{"formula": "Hf4ZrSe10", "sg": "C2/m", "case": "sheet, 1 layer", "xc": "r2SCAN+D3(BJ)", "formation energy per atom [eV atom⁻¹]": -1.48}
{"formula": "Y3PBi2", "sg": "P-3m1", "xc": "HSE06", "remark": "doubtful: it includes the strain energy of another functional's geometry", "formation energy per atom [eV atom⁻¹]": -1.33}
{"formula": "Zr3Co2RhCu3Si6", "sg": "F222", "xc": "r2SCAN", "formation energy per atom [eV atom⁻¹]": -0.65}
{"formula": "ZrNiCuAl", "sg": "P-6m2", "xc": "LDA", "remark": "doubtful: it includes the strain energy of another functional's geometry", "formation energy per atom [eV atom⁻¹]": -0.51}
{"formula": "Mg9Si5", "sg": "P63/m", "xc": "LDA", "remark": "doubtful: it includes the strain energy of another functional's geometry", "formation energy per atom [eV atom⁻¹]": -0.14}
{"formula": "PdPtSn2S8", "sg": "P-1", "xc": "r2SCAN+D3(BJ)", "formation energy per atom [eV atom⁻¹]": -0.51}
{"formula": "Ba2IrZn6", "sg": "P-3m1", "xc": "LDA+SOC", "formation energy per atom [eV atom⁻¹]": -0.14}
{"formula": "h-yttrium indium oxide", "xc": "r2SCAN", "formation energy per atom [eV atom⁻¹]": -2.90}
{"formula": "MgAgCu2", "sg": "I-4m2", "xc": "HSE06", "remark": "doubtful: it includes the strain energy of another functional's geometry", "formation energy per atom [eV atom⁻¹]": -0.06}
{"formula": "Cd2SnBr6", "sg": "C2/m", "xc": "r2SCAN+D3(BJ)", "formation energy per atom [eV atom⁻¹]": -1.14}
{"formula": "FeSn4", "sg": "P4/mcc", "xc": "MACE-MPA-0 (machine-learned potential)", "formation energy per atom [eV atom⁻¹]": 0.06}
{"formula": "vacancy-ordered double perovskite Cs2TeBr6", "sg": "Fm-3m", "xc": "HSE06", "formation energy per atom [eV atom⁻¹]": -1.22}
{"formula": "SrAuBi", "sg": "P-6m2", "xc": "r2SCAN+D3(BJ)-ATM", "formation energy per atom [eV atom⁻¹]": -0.80}
{"formula": "Zr4VIrGa2", "sg": "I4/mmm", "xc": "PBEsol", "formation energy per atom [eV atom⁻¹]": -0.47}
{"formula": "In2Ga4Te3SSe2", "sg": "Cm", "xc": "optB88-vdW", "remark": "doubtful: it includes the strain energy of another functional's geometry", "formation energy per atom [eV atom⁻¹]": -0.45}
{"formula": "SrAuGa2Sn", "sg": "Imm2", "xc": "LDA", "remark": "doubtful: it includes the strain energy of another functional's geometry", "formation energy per atom [eV atom⁻¹]": -0.55}
{"formula": "RuZnCd5", "sg": "Immm", "xc": "HSE06", "formation energy per atom [eV atom⁻¹]": 0.04}
{"formula": "TaGaOCl4", "sg": "C2", "xc": "r2SCAN", "remark": "doubtful: it includes the strain energy of another functional's geometry", "formation energy per atom [eV atom⁻¹]": -1.67}
{"formula": "Nb2MnFe2Al", "sg": "Cmcm", "xc": "HSE06", "remark": "doubtful", "formation energy per atom [eV atom⁻¹]": 0.02}
{"formula": "Sr3CaS4", "sg": "P4/mmm", "xc": "HSE06", "formation energy per atom [eV atom⁻¹]": -2.32}
{"formula": "Heusler CeCu2In", "xc": "HSE06", "remark": "doubtful: it includes the strain energy of another functional's geometry", "formation energy per atom [eV atom⁻¹]": -0.52}
{"formula": "Ir2Ni8Zn", "sg": "C2/m", "xc": "SevenNet-0 (machine-learned potential)", "formation energy per atom [eV atom⁻¹]": -0.03}
{"formula": "LaAg2AlIn", "sg": "P4/mmm", "xc": "optB86b-vdW", "remark": "doubtful: it includes the strain energy of another functional's geometry", "formation energy per atom [eV atom⁻¹]": -0.33}
{"formula": "Ti2RuNi2Al5", "sg": "P4/mmm", "xc": "MACE-MPA-0 (machine-learned potential)", "formation energy per atom [eV atom⁻¹]": -0.57}